Calculated properties

r²SCAN's bands fitted to HSE06's (with spin-orbit coupling) run on ZnSiAsP (I212121, #24) finished: E_g of the adopted band structure in HSE06 with spin-orbit interaction = 1.81 eV
r2SCAN meta-GGA run on GaVO4 (I-4, #82), (110) facet (remark: may be polar) finished: surface formation energy = 0.9 J/m2